formula, space group, system, measured, method, remark, result
orthorhombic Al1 N2 Y1, Pna21, "(0 1 0) surface plane, 3.5 Å thick", -, DFT (PBEsol), -, electron affinity 1.97 eV
hexagonal C2 P1 Sb1 Ti4, P-6m2, "neutral Vac_P, 32-site supercell, all Δμ = 0 relative to the elemental phases", -, r²SCAN+SOC, -, defect formation energy 2.66 eV
monoclinic Ge1 Se6 Sn5, C2/m, "(0 1 0) surface plane, 18.7 Å thick", -, HSE06 hybrid DFT, -, electron affinity 4.20 eV
tetragonal Ga1 Nb1 Zr1, P4/nmm, -, -, r²SCAN+D3(BJ)-ATM, -, density of states within about 0.2 eV of the Fermi level 0.791 states/eV per atom
EuAg4In8, C2/m, -, -, DFT (PBEsol), -, lattice constant a 11.47 Å; lattice constant b 9.921 Å; lattice constant c 5.794 Å
orthorhombic N4 Ti1 V1 Zr1, Cmc21, -, -, SOGGA, -, density of states within about 0.4 eV of the Fermi level 0.318 states/eV per atom
cubic Co1 Mg1 Ru1 Si1, F-43m, "(1 1 0) surface plane, 12.3 Å thick", -, DFT-LDA, -, density of states within about 0.2 eV of the Fermi level 0.907 states/eV per atom
tetragonal Sc2 Y1 Zn1, P4/mmm, "neutral B_i, 32-site supercell, all Δμ = 0 relative to the elemental phases", -, OFR2, doubtful: it includes the strain energy of another functional's geometry, defect formation energy -0.16 eV
tetragonal C1 Co2 Mg1 Ru1, P4/mmm, -, -, PET-OMat-S (machine-learned potential), -, volume 11.7 Å³ per atom
monoclinic C1 Hf5 N5 Ti1, Pm, "neutral Vac_N (site 3 of 5), 24 atoms per supercell", -, DFT (PBEsol), -, density of states within about 0.4 eV of the Fermi level 0.304 states/eV per atom
monoclinic As3 In4 N1, P21, "neutral Vac_In (site 2 of 4), 32 atoms per supercell", -, DFT (PBEsol), -, largest shift of a host atom 1.002 Å
orthorhombic Ni1 Pd2 Se4, Imma, "neutral Vac_Ni, 28 atoms per supercell", -, r²SCAN+rVV10, -, density of states within about 0.4 eV of the Fermi level 0.536 states/eV per atom
tetragonal Ge2 Ru2 Yb1, I4/mmm, "(1 0 0) surface plane, 10.5 Å thick", -, DFT (PBEsol), "doubtful: the average over energy may be far from the value at the Fermi level itself, and can even change the other way", density of states within about 0.2 eV of the Fermi level 2.153 states/eV per atom
monoclinic Cd3 Mg3 Se5 Te1, Cm, -, -, PET-MAD-S 1.6+D3(BJ) (machine-learned potential), -, elastic Debye temperature 204.7 K
monoclinic Al4 As8 Ga3 In1, Cm, "Ge_As (site 5 of 8), 1 in every 24 substituted", -, r²SCAN+D3(BJ)+SOC, -, calculated gap between filled and empty levels 0.000 eV
trigonal N2 V1 Zr1, P3m1, "Nb_Zr (site 1 of 3), Nb doping level: 16.7%", -, r2SCAN meta-GGA, -, lattice constant a 3.113 Å; lattice constant c 14.69 Å; mean distance from the doped site to its 6 nearest neighbours 2.204 Å; change in volume per atom -1.111 %
trigonal Al6 In1 N8 Sc1, P3m1, "neutral Vac_N (site 1 of 8), 64 atoms per supercell", -, HSE06 hybrid DFT, doubtful, net spin moment of the cell 1 μB
tetragonal As1 Sc1 Sr1, I4/mmm, -, -, MACE-MPA-0 (machine-learned potential), -, energy of formation -0.91 eV per atom
triclinic Ag2 Cu1 O4 P1, P1, "neutral Vac_O (site 3 of 4), 32 atoms per supercell", -, HSE06 hybrid DFT, -, calculated widest gap near the Fermi level 2.143 eV; calculated gap between filled and empty levels 2.143 eV
orthorhombic Cd2 Mg1 S1 Se2, Cmc21, "(0 1 0) surface plane, 3.6 Å thick", -, PBEsol+D3, doubtful: it includes the strain energy of another functional's geometry, surface energy 0.47 J/m²
Cd4Hg3Te7, P1, "neutral Hg vacancy (site 3 of 3), 28-atom cell, from the pure elements", -, PET-OMAD-S (machine-learned potential), -, defect formation energy 1.64 eV
VPt12Zn3, P4/mmm, "Ni substituting for Pt (site 2 of 5), 8.33% Ni", -, DFT (PBEsol), -, density of states within about 0.4 eV of the Fermi level 0.836 states/eV per atom
Ti10BC5Si4, P2/m, -, -, r2SCAN meta-GGA, -, density of states within about 0.4 eV of the Fermi level 0.318 states/eV per atom; energy of mixing from Ti5C3Si2 and Ti5B3Si2 in the R-3m structure -7.005 meV/atom
tetragonal Cu4 Ru1 Y5, P4/mmm, "(1 1 0) surface plane, 4.8 Å thick", -, HSE06 hybrid DFT, -, calculated band gap 0.00 eV
tetragonal In1 Pd4 Y5, P4/mmm, -, -, HSE12s, -, calculated band gap 0.00 eV
In5GeSeS3, Cm, -, -, PET-OMat-S (machine-learned potential), -, elastic Debye temperature 223.0 K
trigonal Fe1 O9 Sn2 Sr3, P-3m1, -, -, HSE06 hybrid DFT, -, energy of formation -2.13 eV per atom
orthorhombic Ag4 Ba2 Ga1 Zn3, C222, -, -, r²SCAN+SOC, -, density of states within about 0.4 eV of the Fermi level 0.488 states/eV per atom
orthorhombic Au1 In7 Sr2, Cmm2, "Ba_Sr (next to 16 In), 1 in every 6 substituted", -, DFT (PBEsol), -, lattice constant a 6.621 Å; lattice constant b 6.623 Å; lattice constant c 12.35 Å; mean distance from the doped site to its 16 nearest neighbours 3.778 Å; change in volume per atom 0.662 %
CoPt, P4/nmm, -, "CoPt (CuAuI type, P4/mmm): ordered moment = 1.6 μB (for Co, ordered)", DFT (PBEsol), -, elastic constant C12 127.7 GPa; elastic constant C13 197.2 GPa; elastic constant C33 342.9 GPa; elastic constant C44 134.2 GPa; largest spin moment on one atom 1.855 μB; Poisson's ratio (Hill average) 0.305
monoclinic C5 Nb2 Ti3, C2/m, "(1 0 0) surface plane, 8.9 Å thick", -, HSE06 hybrid DFT, doubtful: it includes the strain energy of another functional's geometry, surface energy 3.99 J/m²
triclinic Au2 Cu13, P-1, -, -, r2SCAN meta-GGA, -, density of states within about 0.4 eV of the Fermi level 0.283 states/eV per atom